{"formula": "rhombohedral Y14N9S5", "sg": "R-3m", "xc": "r²SCAN", "transparency bandwidth above the lowest plasmon energy [eV]": 0.00, "spectral bandwidth of optical hyperbolicity [eV]": 0.18, "chroma C*": 17, "CIE L*": 40, "colour coordinate a*": 16, "CIE b*": -7}
{"formula": "Cs8Sb", "sg": "I4/m", "xc": "r²SCAN", "transparency bandwidth above the lowest plasmon energy [eV]": 0.00, "spectral bandwidth of optical hyperbolicity [eV]": 0.00, "chroma C*": 26, "CIE L*": 49, "colour coordinate a*": 15, "CIE b*": 21}
{"formula": "Cu11Zn3GeS15", "sg": "Cm", "xc": "r²SCAN", "transparency bandwidth above the lowest plasmon energy [eV]": 0.20, "chroma C*": 37, "colour coordinate a*": 37, "CIE b*": -5, "minimum plasma energy over polarizations [eV]": 1.99, "solar absorptivity of a planar surface [%]": 47}
{"formula": "monoclinic tantalum trisulphide", "xc": "r²SCAN", "transparency bandwidth above the lowest plasmon energy [eV]": 0.00, "spectral bandwidth of optical hyperbolicity [eV]": 0.59, "chroma C*": 4, "CIE L*": 65, "colour coordinate a*": -4, "CIE b*": -1}
{"formula": "BiScSe2", "sg": "R-3m", "xc": "r²SCAN+rVV10", "transparency bandwidth above the lowest plasmon energy [eV]": 0.00, "spectral bandwidth of optical hyperbolicity [eV]": 0.97, "chroma C*": 8, "CIE L*": 68, "colour coordinate a*": 3, "CIE b*": -7}
{"formula": "cubic La2Bi2O7", "sg": "Fd-3m", "xc": "r²SCAN", "transparency bandwidth above the lowest plasmon energy [eV]": 1.41, "spectral bandwidth of optical hyperbolicity [eV]": 0.00, "chroma C*": 13, "CIE L*": 52, "colour coordinate a*": -12, "CIE b*": 5}
{"formula": "hexagonal Hf2Al3C4", "sg": "P6_3/mmc", "xc": "r²SCAN", "transparency bandwidth above the lowest plasmon energy [eV]": 0.22, "spectral bandwidth of optical hyperbolicity [eV]": 1.08, "chroma C*": 2, "CIE L*": 65, "colour coordinate a*": 1, "CIE b*": -2}
{"formula": "rhombohedral Ca3Sc4O8", "sg": "R-3m", "xc": "r²SCAN", "transparency bandwidth above the lowest plasmon energy [eV]": 3.56, "chroma C*": 51, "CIE L*": 36, "colour coordinate a*": 41, "CIE b*": 30, "minimum plasma energy over polarizations [eV]": 3.50}
{"formula": "tetragonal Sr7Bi2F10", "sg": "I4/mmm", "xc": "r²SCAN", "transparency bandwidth above the lowest plasmon energy [eV]": 1.74, "spectral bandwidth of optical hyperbolicity [eV]": 1.93, "chroma C*": 69, "CIE L*": 66, "colour coordinate a*": 25, "CIE b*": 65}
{"formula": "hexagonal Ba2SrC6F5", "sg": "P6_3/mmc", "xc": "r²SCAN", "transparency bandwidth above the lowest plasmon energy [eV]": 1.50, "spectral bandwidth of optical hyperbolicity [eV]": 1.86, "chroma C*": 74, "CIE L*": 58, "colour coordinate a*": 37, "CIE b*": 64}
{"formula": "rhombohedral Ca3Sc2S5", "sg": "R-3m", "xc": "r²SCAN", "transparency bandwidth above the lowest plasmon energy [eV]": 0.00, "spectral bandwidth of optical hyperbolicity [eV]": 0.28, "chroma C*": 8, "CIE L*": 36, "colour coordinate a*": 7, "CIE b*": 2}
{"formula": "tetragonal Li3Y13O10N6", "sg": "P4/mmm", "xc": "r²SCAN", "transparency bandwidth above the lowest plasmon energy [eV]": 1.50, "spectral bandwidth of optical hyperbolicity [eV]": 0.00, "chroma C*": 31, "CIE L*": 37, "colour coordinate a*": 23, "CIE b*": 21}
{"formula": "tetragonal Na4Li8Sn3Sb", "sg": "I4/mmm", "xc": "r²SCAN", "transparency bandwidth above the lowest plasmon energy [eV]": 0.00, "spectral bandwidth of optical hyperbolicity [eV]": 0.00, "chroma C*": 27, "CIE L*": 46, "colour coordinate a*": -5, "CIE b*": -27}
{"formula": "KCu2Se2", "sg": "I4/mmm", "xc": "r²SCAN+rVV10", "transparency bandwidth above the lowest plasmon energy [eV]": 0.44, "spectral bandwidth of optical hyperbolicity [eV]": 0.40, "chroma C*": 18, "colour coordinate a*": -15, "CIE b*": 11, "minimum plasma energy over polarizations [eV]": 1.25}
{"formula": "orthorhombic Sr2LaO3", "sg": "Immm", "xc": "r²SCAN", "transparency bandwidth above the lowest plasmon energy [eV]": 2.94, "spectral bandwidth of optical hyperbolicity [eV]": 0.00, "chroma C*": 41, "CIE L*": 40, "colour coordinate a*": 30, "CIE b*": 28}
{"formula": "orthorhombic Sc7O2N5", "sg": "Immm", "xc": "r²SCAN", "transparency bandwidth above the lowest plasmon energy [eV]": 1.12, "spectral bandwidth of optical hyperbolicity [eV]": 0.00, "chroma C*": 46, "CIE L*": 29, "colour coordinate a*": 41, "CIE b*": -21}